compound  space group  system  functional  remark  result
Hf4AuCu intermetallic  C2/m  (100) slab, 17.2 Å thick  revPBE  -  density of states within about 0.2 eV of the Fermi level 1.151 states/eV per atom
hexagonal Pt2Si  -  (10-10) slab, 22.5 Å thick  vdW-DF2  -  density of states within about 0.2 eV of the Fermi level 0.242 states/eV per atom
BaFe2PAs  I4mm  -  r²SCAN  -  density of states within about 0.2 eV of the Fermi level 0.546 states/eV per atom
Cu2Al3 intermetallic  P-3m1  -  LDA  doubtful: the k-mesh, or the interpolation on it, may be too coarse  density of states within about 0.2 eV of the Fermi level 0.237 states/eV per atom
SrPd2BiP (strontium palladium bismuth phosphide)  I4mm  -  optB88-vdW  -  density of states within about 0.2 eV of the Fermi level 0.439 states/eV per atom
hexagonal MnCoGe  -  (11-20) slab, 8.2 Å thick  optB86b-vdW  -  density of states within about 0.2 eV of the Fermi level 0.883 states/eV per atom; spin polarisation near the Fermi level -15.15 %; largest spin moment on one atom 2.934 μB
bcc K  -  (111) slab, 12.2 Å thick  RPBE  -  density of states within about 0.2 eV of the Fermi level 0.768 states/eV per atom
ThCd2 intermetallic  P6/mmm  (11-20) slab, 10.0 Å thick  r²SCAN  doubtful  density of states within about 0.2 eV of the Fermi level 0.964 states/eV per atom
YHg intermetallic  Pm-3m  -  LDA (VWN)  -  density of states within about 0.2 eV of the Fermi level 1.200 states/eV per atom; mean Fermi velocity 3.135 10⁵ m/s
HfMoP2 (hafnium molybdenum phosphide)  Imm2  -  PBE  -  density of states within about 0.2 eV of the Fermi level 0.201 states/eV per atom; mean Fermi velocity 2.946 10⁵ m/s
Mo2N (molybdenum nitride)  R-3m  (10-11) slab, 9.8 Å thick  PBEsol  -  density of states within about 0.2 eV of the Fermi level 0.665 states/eV per atom
Cu2Sb-type MnAlGe  P4/nmm  (001) surface, 5.8 Å film  LDA  -  density of states within about 0.2 eV of the Fermi level 0.539 states/eV per atom; spin polarisation near the Fermi level 3.46 %; largest spin moment on one atom 2.038 μB